Computed values

DFT (r2SCAN) run on ZnGeO3 ilmenite finished: per cent change in a-axis length for a unit-cell volume change of 1 per cent = 0.26, relative change in cell parameter c (%) for a relative volume change of 1% = 0.49
DFT (r2SCAN) run on La(SO4)Cl (P21/c) finished: Cl a-axis RMS displacement at 298 K = 0.104 Å, root-mean-square displacement of chlorine atoms along b at 298 K = 0.109 Å, 298 K rms displacement ⟨u_c²⟩^(1/2) of chlorine atoms = 0.107 Å, O a-axis RMS displacement at 298 K = 0.110 Å, root-mean-square displacement of oxygen atoms along b at 298 K = 0.118 Å, 298 K rms displacement ⟨u_c²⟩^(1/2) of oxygen atoms = 0.133 Å